With mBEEF, we obtain for Nb6AlPb intermetallic [Pm-3] a density of states within about 0.2 eV of the Fermi energy of 1.336 states/eV per atom.
With HSE06, we obtain for titanium cobalt silicide (TiCo6Si5) [Cmmm] a density of states within about 0.4 eV of the Fermi energy of 0.160 states/eV per atom, a spin polarization near EF of 97.77 % and a maximum local spin moment of 1.232 μB.
Calculations on Ti4MoGeSi2 [Imm2] with r2SCAN yield a unit cell dimension a of 3.680 Å, a cell parameter along the b axis of 4.261 Å, a unit cell dimension c of 15.37 Å, a density ρ of 5.737 g/cm^3, a mean NN distance of 2.653 Å and a distance from silicon to the closest atom in its first coordination shell of 2.651 Å.
Calculations on zirconium iron nickel antimonide (Zr4FeNiSb2) [Pm] (on the lattice of Zr4FeNiAs2) with r2SCAN yield a mean NN distance of 2.542 Å and a d_avg (Sb site to first-shell neighbours) of 2.721 Å.
Calculations on Cr3Au intermetallic [Pm-3n] (on the lattice of V3Au) with HSE06 yield a calculated bandgap of 0.00 eV.
With PBEsol, we obtain for Al3Cu4 intermetallic [I4/mmm] (+0.5% uniaxial strain along [001]) (remark: doubtful) a uniaxial stress (tension positive) of 0.743 GPa.
With r2SCAN, we obtain for Ru2CoAl3 intermetallic [P4/mmm] a density of states within about 0.2 eV of the Fermi energy of 0.617 states/eV per atom.
Calculations on HAlSeO5 [C2/c] (on the lattice of HAlSO5) with HSE06 yield a conduction-band effective mass of 0.56 m_e.
With LDA, we obtain for CsKIn2F6 [R3] (+2.4% biaxial strain in the (10-10) plane) (remark: doubtful) a conduction-band effective mass of 0.64 m_e.
With HSE06, we obtain for Ta4SnC2As [P-6m2] (+2.4% biaxial strain in the (0001) plane, other dimensions held) a density of states within about 0.2 eV of the Fermi energy of 0.281 states/eV per atom, a strain-induced change in total energy of 23.32 meV atom⁻¹ and a half-trace of the in-plane stress tensor (compression negative) of 10.12 GPa.
Calculations on Mg2Sc2Pd3Pt9 intermetallic [Cm] (Cm order with 33% unlike pairs) with r2SCAN yield a density of states within about 0.4 eV of the Fermi energy of 0.735 states/eV per atom and an energy relative to the I4/mmm ordering of 4.143 meV atom⁻¹.
Calculations on lutetium bismuth oxide (Lu2BiO2) [I4/mmm] with PBEsol yield an average volume per atom of 18.7 Å^3/atom.
With HSE06+D3(BJ), we obtain for XeC2O4F2 [C2/m] (-4.5% biaxial strain in the (100) plane) a conduction-band effective mass of 2.26 m_e.
With PBEsol, we obtain for Mg2Pb3S3Se2 [Imm2] (+1% biaxial strain in the (001) plane) a hole effective mass (harmonic mean over directions) of 0.258 m_e, a strain-induced change in total energy of 1.568 meV atom⁻¹ and a half-trace of the in-plane stress tensor (compression negative) of 1.084 GPa.
Calculations on tantalum molybdenum nitride (TaMoN2) [Pmm2] (Pmm2 order with 33% unlike pairs) with HISS (remark: doubtful: it includes the strain energy of another functional's geometry) yield an energy relative to the Pmm2 ordering with 17% unlike pairs of -1.817 meV atom⁻¹.
With MACE-MPA-0 (machine-learned potential), we obtain for Sn2Cd2S3Te [P4mm] an average volume per atom of 25.9 Å^3/atom.
With PET-OMat-S (machine-learned potential), we obtain for Co5Pd3 [Pmm2] (remark: without LO-TO splitting) a highest Γ-point phonon frequency of 253 cm-1.
Calculations on Ba6MgHg intermetallic [I4/mmm] with MS-B86bl (remark: doubtful: it includes the strain energy of another functional's geometry) yield a ΔEf of -0.15 eV per atom.
Calculations on calcium gold arsenide (CaAuAs) [I4_1md] with HSE06 yield a density of states within about 0.2 eV of the Fermi energy of 0.194 states/eV per atom.
With r2SCAN, we obtain for Al3BAs3Sb [Amm2] (on the lattice of Al3BP3Sb) a calculated smallest valence-to-conduction band gap at the same k-point of 0.999 eV.
Calculations on Zr2Rh2GaAl intermetallic [P-6m2] with PBEsol (remark: without LO-TO splitting) yield a highest Γ-point phonon frequency of 324 cm-1.
Calculations on cadmium zinc telluride (Cd3Zn2Te5) [Cm] (+1.6% biaxial strain in the (100) plane, other dimensions held) with r2SCAN yield a mean NN distance of 2.730 Å, a distance from zinc to the closest atom in its first coordination shell of 2.661 Å and a longest Zn bond length in the first coordination shell of 2.722 Å.
With rev-vdW-DF2, we obtain for CrOBrCl3 [P1] (on the lattice of MoOBrCl3) a density of states within about 0.4 eV of the Fermi energy of 0.655 states/eV per atom, a spin polarization near EF of 22.08 % and a maximum local spin moment of 0.431 μB.
With HISS+SOC, we obtain for Sc2AuTl [P4/mmm] an average volume per atom of 21.1 Å^3/atom.
Calculations on RhPt5Ag4 intermetallic [P4/mmm] with PBEsol (remark: without LO-TO splitting) yield a highest Γ-point phonon frequency of 217 cm-1.
With GW (G0W0@r²SCAN), we obtain for In7Te10 [R32] (at 3 GPa) a calculated smallest valence-to-conduction band gap at the same k-point of 1.839 eV.
With PBEsol, we obtain for silver zinc bromide (Ag2ZnBr4) [Aem2] a conduction-band effective mass of 0.25 m_e.
Calculations on lanthanum yttrium scandium oxide (La2YScO6) [P-6m2] with HSE06 yield a unit cell dimension a of 6.051 Å, a unit cell dimension c of 6.152 Å, a density ρ of 4.321 g/cm^3 and a mean NN distance of 2.261 Å.
With PBEsol, we obtain for LiCu3 intermetallic [Pm-3m] a density ρ of 7.081 g/cm^3, a mean NN distance of 2.540 Å, a unit cell dimension a of 3.592 Å and a mean bond length between the Li site and its 12 nearest neighbours of 2.540 Å.
Calculations on titanium telluride (Ti7Te) [Fm-3m] (at 3 GPa) with PBEsol yield a density of states within about 0.2 eV of the Fermi energy of 1.298 states/eV per atom.
Calculations on magnesium tungsten nitride (Mg2WN3) [C2/c] with PBEsol (remark: without LO-TO splitting) yield a highest Γ-point phonon frequency of 807 cm-1.
Calculations on CaYCu2Sn2 intermetallic [P-3m1] with r2SCAN yield a ΔEf of -0.57 eV per atom.